LDA on PBEsol geometries run on cubic Mo (space group Im-3m), randomly distributed B interstitials, 3.0 defects per 100 lattice sites finished: density of states at the Fermi level = 0.63 states/(eV atom)
DFT (PBEsol) run on Al3Sc (space group Pm-3m), randomly placed interstitial H atoms, 2.9 per 100 lattice sites, begun on the site that a learned potential chose (remark: the interstitials may not be on their most stable site) finished: density of states at the Fermi level = 0.33 states/(eV atom)
DFT (PBEsol) run on hexagonal tantalum silicide (TaSi2) (space group P6_222), site-exchange disorder, S_LRO = 0.50, versus 1 for the ordered crystal and 0 for random site occupancy (remark: the lattice partly rebuilt itself on relaxing; a cell changed shape, which a film might not allow) finished: density of states at the Fermi level = 0.41 states/(eV atom), ΔE per atom with respect to the ideal crystal = 0.384 eV atom⁻¹
PBEsol on rescaled r2SCAN geometries run on tetragonal Al-Ti compound Al3Ti (space group I4/mmm), freestanding [001]-oriented nanowire, 0.61 nm in diameter,, D022 structure, 16 atoms per repeat, as Al12Ti4 (remark: partly reconstructed from the ideal cut) finished: density of states at the Fermi level = 1.21 states/(eV atom)
DFT (r2SCAN) run on cubic molybdenum silicide (Mo3Si) (space group Pm-3n), freestanding [100]-oriented nanowire, 0.48 nm in diameter,, 6 atoms per unit cell, composition Mo4Si2 finished: N(EF) (with broadening, EF within the gap) = 0.0067 states/(eV atom)
r2SCAN on PBEsol geometries run on HfN (space group Fm-3m), randomly placed Si atoms on Hf sites, 5.8 per 100 lattice sites, or 12% of the Hf sites finished: density of states at the Fermi level = 0.28 states/(eV atom)
RPBE on rescaled r2SCAN geometries run on tetragonal tantalum phosphide (TaP) (space group I4_1md), substrate-free layer, 1.71 nm thick, parallel to the (001) plane, Ta-terminated upper face, dissimilar lower face, 12 atomic layers (remark: functionals differ widely on its moments) finished: density of states at the Fermi level = 0.377 states/(eV atom)
DFT (PBEsol) run on amorphous solid Ni2Si, melt-quench model (remark: a learned potential made the glass) finished: N(EF) = 0.51 states/(eV atom), energy above the Pnma crystal = 0.142 eV/atom
PBEsol + non-self-consistent spin-orbit coupling on rescaled r2SCAN geometries run on WSi2 (space group I4/mmm), free-standing 0.68 nm thick (110) film, 3 atomic layers finished: density of states at the Fermi level = 0.874 states/(eV atom)
LDA on PBEsol geometries run on trigonal tantalum nitride (Ta2N) (space group P-3m1), randomly distributed substitutional Si on Ta sites, 12.1 defects per 100 lattice sites, i.e. 18% of the Ta sublattice (remark: the lattice partly rebuilt itself on relaxing; a cell changed shape, which a film might not allow) finished: density of states at the Fermi level = 0.40 states/(eV atom)